First-principles data

HSE predicts that Hf substituting for Zr (6-fold site) in Zr10FeSb5 (C2) (1 in 20) has a near-Fermi-level density of states (DOS, window half-width ≈ 0.4 eV) of 0.524 states/eV per atom and a largest single-site spin moment (m_max) of 3.184 μB. r2SCAN+rVV10 gives a neutral zinc vacancy (12-fold site) in Mg7YZn5 (No. 8) (26-atom cell) a near-Fermi-level density of states (DOS, window half-width ≈ 0.4 eV) of 0.382 states/eV per atom.